Computed values

Task: estimate the r2SCAN result for Au5Zn2Al3 (space group P-1).
Answer: worst-axis ρ_0λ 18.5 ×10⁻¹⁶ Ω m²

Q: What does r²SCAN+rVV10 give for Ag2CuGeTe4 (space group I-4)?
A: The worst-axis ρ_0λ is 27.6 ×10⁻¹⁶ Ω m².

Task: estimate the r2SCAN result for CeYP2 (space group R-3m).
Answer: worst-axis ρ_0λ 59.1 ×10⁻¹⁶ Ω m² and transport spin polarization -52 %

Task: estimate the r²SCAN+rVV10 result for Ba2IrPdN (space group P4/mmm).
Answer: worst-axis ρ_0λ 118 ×10⁻¹⁶ Ω m²

Q: What does r2SCAN give for Mg4AgSn (space group C2/c)?
A: The worst-axis ρ_0λ is 23.7 ×10⁻¹⁶ Ω m².

Q: What does r2SCAN give for Mg5Pt6Au (space group Immm)?
A: The worst-axis ρ_0λ is 15.5 ×10⁻¹⁶ Ω m².

Q: What does r2SCAN give for ZnGaSn2 (space group P4/mmm)?
A: The worst-axis ρ_0λ is 7.56 ×10⁻¹⁶ Ω m².

Task: estimate the r2SCAN result for Sc2ZnSi2 (space group P4/mbm).
Answer: worst-axis ρ_0λ 39.9 ×10⁻¹⁶ Ω m²

Q: What does r2SCAN give for Ba2Zn3Ga5 (space group P-4m2)?
A: The worst-axis ρ_0λ is 29.7 ×10⁻¹⁶ Ω m².

Q: What does r2SCAN give for NiInTaSe3 (space group P2_1/m)?
A: The worst-axis ρ_0λ is 684 ×10⁻¹⁶ Ω m².

Task: estimate the r2SCAN result for Sc2MnIr3 (space group P6_3/mmc).
Answer: worst-axis ρ_0λ 35.5 ×10⁻¹⁶ Ω m²

Q: What does r2SCAN give for AuZr6N4 (space group Cmcm)?
A: The worst-axis ρ_0λ is 30.8 ×10⁻¹⁶ Ω m².

Task: estimate the r2SCAN result for ScC (space group Pnma).
Answer: worst-axis ρ_0λ 58.4 ×10⁻¹⁶ Ω m²

Task: estimate the r2SCAN result for RhAu2Ga8 (space group C2/m).
Answer: worst-axis ρ_0λ 15.3 ×10⁻¹⁶ Ω m²

Q: What does r2SCAN give for W2Rh3B5 (space group Imm2)?
A: The worst-axis ρ_0λ is 17.5 ×10⁻¹⁶ Ω m².

Q: What does r2SCAN give for MnFeRuGa (space group Cm)?
A: The worst-axis ρ_0λ is 82.9 ×10⁻¹⁶ Ω m².

Task: estimate the r2SCAN result for CaPd2Au5 (space group Pbam).
Answer: worst-axis ρ_0λ 22.9 ×10⁻¹⁶ Ω m²

Q: What does r2SCAN give for Zr5AlSn3 (space group P63/mcm)?
A: The worst-axis ρ_0λ is 36.6 ×10⁻¹⁶ Ω m².

Q: What does r2SCAN give for Ca3Mg2In4 (space group C2/m)?
A: The worst-axis ρ_0λ is 44.2 ×10⁻¹⁶ Ω m².

Task: estimate the r2SCAN result for Ca3Ag2Al4 (space group C2/m).
Answer: worst-axis ρ_0λ 33.5 ×10⁻¹⁶ Ω m²

Q: What does r2SCAN give for ordered Zr0.5Ti0.5Au3 (space group C2/m)?
A: The worst-axis ρ_0λ is 24.2 ×10⁻¹⁶ Ω m².

Task: estimate the r2SCAN result for Ca2Au3Ga (space group Pmm2).
Answer: worst-axis ρ_0λ 22.7 ×10⁻¹⁶ Ω m²

Q: What does r2SCAN give for TiNi14Cu (space group P4/mmm)?
A: The worst-axis ρ_0λ is 12.9 ×10⁻¹⁶ Ω m² and the transport spin polarization is 41 %.

Task: estimate the r2SCAN result for Hf4CuZn (space group P4/mmm).
Answer: worst-axis ρ_0λ 31.9 ×10⁻¹⁶ Ω m²